First-principles data

When BaPd2SnS4 (I-42m) is calculated with r²SCAN, the barium electric field gradient (V_zz) is -4.54 ×10²¹ V/m², the Ba-site field-gradient asymmetry parameter is 0.00, the Ba NQCC (absolute value) is 25.9 MHz, the highest Ba NQR frequency is 13.0 MHz, the tin electric field gradient (V_zz) is -3.73 ×10²¹ V/m² and the Sn-site field-gradient asymmetry parameter is 0.00.
When orthorhombic YRuSn2 (Cmcm) is calculated with r²SCAN, the tin electric field gradient (V_zz) is 15.4 ×10²¹ V/m² and the Sn-site field-gradient asymmetry parameter is 0.27.
We ran r²SCAN on monoclinic Co3GeSe5 (P2/m) and found that its germanium electric field gradient (V_zz) is 14.1 ×10²¹ V/m², its Ge-site field-gradient asymmetry parameter is 0.33, its Ge NQCC (absolute value) is 66.7 MHz and its highest Ge NQR frequency is 11.0 MHz.
We ran r²SCAN on KGe2N3 (Cmc21) and found that its potassium electric field gradient (V_zz) is 1.81 ×10²¹ V/m², its K-site field-gradient asymmetry parameter is 0.31, its K NQCC (absolute value) is 2.63 MHz, its highest K NQR frequency is 1.34 MHz, its germanium electric field gradient (V_zz) is -7.70 ×10²¹ V/m² and its Ge-site field-gradient asymmetry parameter is 0.26.
We ran r2SCAN+U+rVV10 on Rb2CrBr2Cl2 (Cmce) and found that its chlorine electric field gradient (V_zz) is 10.4 ×10²¹ V/m², its Cl-site field-gradient asymmetry parameter is 0.18, its Cl NQCC (absolute value) is 20.6 MHz and its highest Cl NQR frequency is 10.3 MHz.
We ran r2SCAN+rVV10 on SrCa2Cl6 (P-31m) and found that its strontium electric field gradient (V_zz) is 0.97 ×10²¹ V/m², its Sr-site field-gradient asymmetry parameter is 0.00, its Sr NQCC (absolute value) is 7.13 MHz, its highest Sr NQR frequency is 1.19 MHz, its calcium electric field gradient (V_zz) is 0.46 ×10²¹ V/m² and its Ca-site field-gradient asymmetry parameter is 0.00.
We ran r²SCAN on orthorhombic Cu6AgGa6 (Immm) and found that its silver electric field gradient (V_zz) is -0.73 ×10²¹ V/m² and its Ag-site field-gradient asymmetry parameter is 0.17.
We ran r²SCAN on Ca3Mg2 (Fdd2) and found that its magnesium electric field gradient (V_zz) is 0.35 ×10²¹ V/m², its Mg-site field-gradient asymmetry parameter is 0.88, its Mg NQCC (absolute value) is 1.70 MHz and its highest Mg NQR frequency is 0.458 MHz.
We ran r²SCAN on orthorhombic MnCoPt3 (Cmcm) and found that its manganese electric field gradient (V_zz) is -1.60 ×10²¹ V/m², its Mn-site field-gradient asymmetry parameter is 0.20, its Mn NQCC (absolute value) is 12.8 MHz, its highest Mn NQR frequency is 3.80 MHz, its cobalt electric field gradient (V_zz) is -3.91 ×10²¹ V/m² and its Co-site field-gradient asymmetry parameter is 0.06.
When trigonal MgRuF6 (P-31c) is calculated with r²SCAN, the magnesium electric field gradient (V_zz) is -0.70 ×10²¹ V/m², the Mg-site field-gradient asymmetry parameter is 0.32, the Mg NQCC (absolute value) is 3.36 MHz, the highest Mg NQR frequency is 0.989 MHz, the ruthenium electric field gradient (V_zz) is 25.1 ×10²¹ V/m² and the Ru-site field-gradient asymmetry parameter is 0.05.
When orthorhombic Ca4In3Si (Pmm2) is calculated with r²SCAN, the silicon electric field gradient (V_zz) is 2.32 ×10²¹ V/m² and the Si-site field-gradient asymmetry parameter is 0.83.
We ran r²SCAN on LuNiC2 (Amm2) and found that its lutetium electric field gradient (V_zz) is -4.59 ×10²¹ V/m², its Lu-site field-gradient asymmetry parameter is 0.26, its Lu NQCC (absolute value) is 387 MHz, its highest Lu NQR frequency is 82.4 MHz, its nickel electric field gradient (V_zz) is -0.68 ×10²¹ V/m² and its Ni-site field-gradient asymmetry parameter is 0.78.
When Ti2Ni9Pd (P4/mmm) is calculated with r²SCAN, the titanium electric field gradient (V_zz) is -0.02 ×10²¹ V/m², the palladium electric field gradient (V_zz) is -1.50 ×10²¹ V/m², the Pd-site field-gradient asymmetry parameter is 0.00, the Pd NQCC (absolute value) is 23.9 MHz and the highest Pd NQR frequency is 7.17 MHz.
When tetragonal TiTaMoGa (P4mm) is calculated with r²SCAN, the gallium electric field gradient (V_zz) is -3.42 ×10²¹ V/m², the Ga-site field-gradient asymmetry parameter is 0.00, the Ga NQCC (absolute value) is 14.1 MHz and the highest Ga NQR frequency is 7.07 MHz.
When Mg3Pt2Al (Fd-3m) is calculated with r²SCAN, the magnesium electric field gradient (V_zz) is -2.61 ×10²¹ V/m², the Mg-site field-gradient asymmetry parameter is 0.39, the Mg NQCC (absolute value) is 12.6 MHz, the highest Mg NQR frequency is 3.66 MHz, the aluminum electric field gradient (V_zz) is -2.04 ×10²¹ V/m² and the Al-site field-gradient asymmetry parameter is 0.00.
We ran r2SCAN+U on monoclinic Tl2UI4Br2 (C2/m) and found that its thallium electric field gradient (V_zz) is -1.93 ×10²¹ V/m², its Tl-site field-gradient asymmetry parameter is 0.46, its iodine electric field gradient (V_zz) is -8.14 ×10²¹ V/m², its I-site field-gradient asymmetry parameter is 0.71, its I NQCC (absolute value) is 135 MHz and its highest I NQR frequency is 37.6 MHz.
We ran r²SCAN on Ca2GaSi (Amm2) and found that its gallium electric field gradient (V_zz) is -2.94 ×10²¹ V/m², its Ga-site field-gradient asymmetry parameter is 0.72, its Ga NQCC (absolute value) is 12.2 MHz, its highest Ga NQR frequency is 6.58 MHz, its silicon electric field gradient (V_zz) is 1.31 ×10²¹ V/m² and its Si-site field-gradient asymmetry parameter is 0.81.
When monoclinic Ba2PH (P21/c) is calculated with r2SCAN+rVV10, the phosphorus electric field gradient (V_zz) is 1.21 ×10²¹ V/m², the P-site field-gradient asymmetry parameter is 0.35, the hydrogen electric field gradient (V_zz) is -0.079 ×10²¹ V/m², the H-site field-gradient asymmetry parameter is 0.70, the H NQCC (absolute value) is 0.0055 MHz and the highest H NQR frequency is 0.005 MHz.
We ran r2SCAN+rVV10 on C2H8Br2Si2 (Pbca) and found that its silicon electric field gradient (V_zz) is 8.80 ×10²¹ V/m², its Si-site field-gradient asymmetry parameter is 0.14, its carbon electric field gradient (V_zz) is 1.07 ×10²¹ V/m², its C-site field-gradient asymmetry parameter is 0.54, its bromine electric field gradient (V_zz) is 40.5 ×10²¹ V/m² and its Br-site field-gradient asymmetry parameter is 0.07.
We ran r2SCAN+rVV10 on orthorhombic BaB2Se4 (Cccm) and found that its barium electric field gradient (V_zz) is 7.26 ×10²¹ V/m², its Ba-site field-gradient asymmetry parameter is 0.03, its Ba NQCC (absolute value) is 41.5 MHz, its highest Ba NQR frequency is 20.7 MHz, its boron electric field gradient (V_zz) is -0.113 ×10²¹ V/m² and its B-site field-gradient asymmetry parameter is 0.20.
When monoclinic Ca4Cu2Ag5 (P2/m) is calculated with r²SCAN, the copper electric field gradient (V_zz) is 4.44 ×10²¹ V/m², the Cu-site field-gradient asymmetry parameter is 0.21, the Cu NQCC (absolute value) is 23.6 MHz and the highest Cu NQR frequency is 11.9 MHz.
When NbCuZnAl (Pmmm) is calculated with r²SCAN, the aluminum electric field gradient (V_zz) is 3.34 ×10²¹ V/m², the Al-site field-gradient asymmetry parameter is 0.13, the Al NQCC (absolute value) is 11.8 MHz and the highest Al NQR frequency is 3.54 MHz.
We ran r2SCAN+rVV10 on orthorhombic LiPbPaS4 (Imma) and found that its protactinium electric field gradient (V_zz) is 22.1 ×10²¹ V/m² and its Pa-site field-gradient asymmetry parameter is 0.75.
We ran r2SCAN+rVV10 on BaAgTaSe4 (P21/m) and found that its tantalum electric field gradient (V_zz) is -12.0 ×10²¹ V/m², its Ta-site field-gradient asymmetry parameter is 0.37, its Ta NQCC (absolute value) is 920 MHz and its highest Ta NQR frequency is 194 MHz.